crystal; space group; system; theory; remark; surface energy [J m⁻²]
trigonal Si2CGe (11-20); P3m1; 3.4 Å film; PET-OMAD-S (machine-learned potential); -; 0.60
β-FeP4; C2/c; (001) surface, 19.2 Å film; DFT-LDA; doubtful: it includes the strain energy of another functional's geometry; 1.20
tetragonal FeMnNi2 (110); P4/mmm; 7.4 Å film; WC; doubtful: it includes the strain energy of another functional's geometry; 2.33
tetragonal FeLaSi (100); P4/nmm; 6.1 Å film; SevenNet-l3i5 (machine-learned potential); -; 1.04
cubic ordered Cs0.25Rb0.75 (110); Fm-3m; 4.0 Å film; GGA-PBEsol; -; 0.09
beta-ZrSi (001); Cmcm; 9.4 Å film; GGA-PBE; -; 1.76
tetragonal ordered Sc0.5In0.5N (110); P4/mmm; 4.6 Å film; DFT-LDA; -; 1.22
Sc2GaAlN4; P4/mmm; (110) surface, 8.7 Å film; GGA-PBE; doubtful: it includes the strain energy of another functional's geometry; 0.85
trigonal GaBP2 (11-20); P3m1; 7.0 Å film; PET-OMat-S (machine-learned potential); -; 0.49
sudburyite (PdSb); P63/mmc; (10-10) surface, 7.0 Å film; PET-MAD-S 1.6 (machine-learned potential); -; 0.72
In3PSb2; Imm2; (010) surface, 6.7 Å film; GGA-PBEsol; -; 0.50
B1 LuS (001); -; 10.6 Å film; GGA-PBEsol; -; 0.73
rhombohedral GeP3 (10-11); R-3m; 15.4 Å film; PET-MAD-S 1.6 (machine-learned potential); -; 0.49
BaPbS2; R-3m; (11-20) surface, 8.7 Å film; rVV10; doubtful: it includes the strain energy of another functional's geometry; 0.61
rock-salt SnSe (001); Fm-3m; 6.0 Å film; MACE-MPA-0 (machine-learned potential); -; 0.07
monoclinic VNbO5 (010); Cm; 7.5 Å film; RPBE; doubtful: it includes the strain energy of another functional's geometry; 0.28
rhombohedral ZrSiC2 (11-20); R3m; 8.2 Å film; PET-MAD-S 1.6 (machine-learned potential); -; 1.30
L12 In3Y (111); -; 5.3 Å film; GGA-PBEsol; -; 0.89
NaMgAs; P4/nmm; (001) surface, 21.6 Å film; GGA-PBE; -; 0.26
beta-AlLi (110); Fd-3m; 6.7 Å film; PET-OMat-S (machine-learned potential); -; 0.73
tetragonal WGeSi (110); I4mm; 11.5 Å film; SCAN; doubtful: it includes the strain energy of another functional's geometry; 2.30
hexagonal SmTe (10-10); P63/mmc; 3.8 Å film; DFT-LDA; -; 0.68
tetragonal SnPb2Se2Te (110); I4/mmm; 9.2 Å film; GGA-PBE; doubtful: it includes the strain energy of another functional's geometry; 0.20
cubic NiMoSi (110); F-43m; 9.9 Å film; GGA-PBE; -; 1.74